DFT results

Calculations on Si at the coincidence interface of Mo(110) with Si-terminated 3C-SiC(111) (substitution at the most open Mo site, coverage one solute per 0.84 nm², 6 and 5 surface cells matched, relative rotation 19.5°, SiC strained 2.3% and 0.2%) with r2SCAN (remark: not checked against measurements; an idealized interface, with no sites tried inside the SiC) yield an E$_{seg}$ vs. substitutional solute in bulk Mo (E$_{seg}$ < 0: segregation favored) of 0.40 eV.

With r2SCAN, we obtain for Si at the coincidence interface of Mo(110) with N-terminated TiN(111) (substituting on the most compressed Mo site, one solute atom per 0.98 nm², matched at 14:13 surface cells, rotated by 0.8°, TiN strained by 0.2% and -2.7%) (remark: not checked against measurements; an idealized interface, with no sites tried inside the TiN) an E$_{seg}$ vs. substitutional solute in bulk Mo (E$_{seg}$ < 0: segregation favored) of 1.87 eV.

Calculations on ruthenium at the Σ11 (332)[1$\bar{1}$0] symmetric tilt boundary of body-centered cubic Mo (1 solute atom per 0.93 nm²) with r2SCAN (remark: this method missed its lab check) yield an E$_{seg}$ at the most favorable segregation site, relative to a substitutional site in bulk Mo (negative if bound) of -1.33 eV.

With RPBE, we obtain for W segregated to the coincidence interface between Mo(110) and Ru(0001) (areal solute density 1/1.05 nm⁻², commensurate 15:16 surface cells, θ = 24.7°, ε(Ru) = 3%, 0.9%) (remark: not checked against measurements; an idealized interface, with no sites tried inside the Ru) an E$_{seg}$ at the most favorable segregation site, relative to a substitutional site in bulk Mo (negative if bound) of 0.01 eV.

Calculations on Nb at the Mo(110)/α-quartz SiO$_{2}$(0001) coincidence interface with O-terminated SiO$_{2}$ (one solute atom per 1.19 nm², with SiO$_{2}$ strained -0.9% and -4.3% to fit a 17:6 surface-cell match at 4.7° rotation) with PBEsol (remark: not checked against measurements; an idealized interface, with no sites tried inside the SiO2; the partner has distorted) yield an E$_{seg}$ at the most favorable segregation site, relative to a substitutional site in bulk Mo (negative if bound) of -0.69 eV.

Calculations on Cu segregant at the Ta-terminated Mo(110)/WC-type TaN(0001) coincidence interface (substitution at the most open Mo site, coverage one solute per 1.05 nm², 15 and 14 surface cells matched, relative rotation 0.4°, TaN strained 1.4% and -0.7%) with r2SCAN (remark: not checked against measurements; an idealized interface, with no sites tried inside the TaN) yield an E$_{seg}$ vs. substitutional solute in bulk Mo (E$_{seg}$ < 0: segregation favored) of -0.06 eV.

Calculations on interfacial P in the Mo(110)/Si$_{3}$N$_{4}$(0001) coincidence interface (beta polymorph of Si$_{3}$N$_{4}$) (substitution at the most open Mo site, coverage one solute per 1.05 nm², 15 and 2 surface cells matched, relative rotation 19.5°, Si$_{3}$N$_{4}$ strained 3.6% and 1.5%) with r2SCAN (remark: not checked against measurements; an idealized interface, with no sites tried inside the Si3N4) yield an E$_{seg}$ vs. substitutional solute in bulk Mo (E$_{seg}$ < 0: segregation favored) of -1.64 eV.